Calculated properties

With MACE-MPA-0 (machine-learned potential), we obtain for Zn4SSe2Te (R3m) a single-crystal elastic constant C44 of 20.16 GPa, a Poisson's ratio (Hill) of 0.303, a longitudinal wave velocity of the polycrystalline aggregate of 4.113 km s⁻¹, a transverse sound velocity vt of the polycrystalline aggregate of 2.187 km s⁻¹ and an elastic-constant Debye temperature TD of 251.2 K.
With HSE06 hybrid DFT, we obtain for Mg2Hg3Te4Se (I-4m2) a theoretical VBM–CBM gap of 0.71 eV.
With optPBE-vdW, we obtain for a neutral zinc monovacancy in tetragonal intermetallic CaLa₂Zn (#123) (32-atom cell, from the pure elements) (remark: doubtful: it includes the strain energy of another functional's geometry) a formation energy E_f of 1.54 eV.
With TM, we obtain for neutral hydrogen in an interstitial position in rhombohedral SnGe₄Si₉ (#160) (42-atom cell, from the pure elements) (remark: doubtful: it includes the strain energy of another functional's geometry) a formation energy E_f of 1.10 eV.
With r2SCAN meta-GGA, we obtain for rhombohedral intermetallic ScPd₃Au₃(101̄1) surface (#148) (11.8 Å film) an average nearest-neighbor distance of 2.728 Å, a film thickness t from the outermost nuclear positions of 11.10 Å and a separation of the closest pair of atoms of 2.637 Å.
With DFT (PBEsol), we obtain for the (100) surface of Sr2CuWO6 (I4/m) (5.4 Å film) a surface energy σ of 0.80 J/m^2.
Calculations on monoclinic intermetallic Co₂Ir₃Al₅ (#12) with MACE-MPA-0 (machine-learned potential) yield a bulk modulus of 223 GPa.
Calculations on a thin film exposing the (100) face of intermetallic MnCoSn₄ (about 10 Å thick) with HSE06 hybrid DFT yield an electronic density of states near the Fermi level (within about 0.2 eV) of 0.373 states/eV per atom, a spin polarization around the Fermi energy of -14.92 % and a largest atomic spin magnetic moment of 4.100 μ_B.
With HSE06 hybrid DFT, we obtain for a (0001) film of Mn3Fe (about 12 Å thick ({0001} on the underlying hexagonal axes), with Sn for the outermost Fe) a work function φ of 4.35 eV.
Calculations on monoclinic Ag₂Te₂S (#12) with r2SCAN meta-GGA yield an a-axis length of 17.34 Å, a lattice parameter b of 4.326 Å, a c-axis lattice parameter of 7.287 Å, a crystal density of 6.113 g/cm^3, an average nearest-neighbor distance of 2.562 Å and a lattice angle β of the conventional cell of 90.92 degrees.
With HSE06 hybrid DFT, we obtain for cubic intermetallic MgTaIrZn(110) surface (#216) (8.9 Å film) a theoretical VBM–CBM gap of 0.00 eV.
With vdW-DF, we obtain for a bismuth atom occupying a selenium lattice site in cinnabar-type HgSe (1 in 12) (remark: doubtful: the moment doesn't fit the electron count, so bands are partly filled on this k-mesh) a total spin magnetic moment of the cell of 0.734 μ_B and a largest atomic spin magnetic moment of 0.335 μ_B.
With TM, we obtain for the (100) surface of Na4InBr5 (I4/m) (19.2 Å film) a VBM depth below vacuum of 4.32 eV.
Calculations on a neutral selenium monovacancy (site 1 of 2) in tetragonal YScCu₂O₂Se₂ (#99) (32-atom cell) with HSE06 hybrid DFT yield a theoretical largest energy gap near the Fermi level of 1.522 eV and a theoretical occupied-unoccupied gap of 1.522 eV.
With N12, we obtain for a substitutional zirconium impurity in A7 Sb (1 in 54) a substitutional energy of 0.28 eV.
Calculations on a neutral aluminum monovacancy (site 1 of 4) in monoclinic InAl₂N₂As (#8) (36-atom cell) with r2SCAN meta-GGA (remark: doubtful: a label or description may not fit the structure that was computed) yield an electronic density of states near the Fermi level (within about 0.4 eV) of 0.117 states/eV per atom.
With r2SCAN+D3(BJ), we obtain for trigonal HfTi₂Se₆ (hafnium titanium selenide) (#163) an a-axis length of 6.260 Å, a c-axis lattice parameter of 12.16 Å, a crystal density of 6.020 g/cm^3, an average nearest-neighbor distance of 2.571 Å and a mean bond length at the Se site for 3-fold coordination of 2.588 Å.
Calculations on a germanium atom occupying a nitrogen lattice site in chalcopyrite-type CuPN₂ (12.5% Ge) with HSE06 hybrid DFT yield a theoretical largest energy gap near the Fermi level of 1.224 eV and a theoretical occupied-unoccupied gap of 0.000 eV.
With HSE06 hybrid DFT, we obtain for the (010) surface of ZrNiGe (Pnma) (5.8 Å film) a theoretical VBM–CBM gap of 0.00 eV.
Calculations on tetragonal Ag₂Cu₂TiS₄ (silver copper titanium sulfide) (#121) with r2SCAN+D3(BJ) yield a theoretical largest energy gap near the Fermi level of 1.736 eV and a theoretical occupied-unoccupied gap of 1.736 eV.
With TASK, we obtain for orthorhombic intermetallic CrSn₂ (#70) (remark: not the ground state) an electronic density of states near the Fermi level (within about 0.4 eV) of 0.475 states/eV per atom, a spin polarization around the Fermi energy of 9.41 % and a largest atomic spin magnetic moment of 3.888 μ_B.
With HSE06 hybrid DFT, we obtain for a (112̄0) slab of trigonal CsKZn₂As₂ (cesium potassium zinc arsenide) (#164) (10.5 Å film) a theoretical minimum direct energy gap of 1.557 eV.
With DFT (PBEsol), we obtain for an iodine atom occupying a sulfur lattice site (3-fold site) in marrite (AgPbAsS₃) (1 in 12) a theoretical occupied-unoccupied gap of 0.000 eV.
Calculations on Sc4InGa (Amm2) with r2SCAN+SOC yield an electronic density of states near the Fermi level (within about 0.4 eV) of 1.114 states/eV per atom.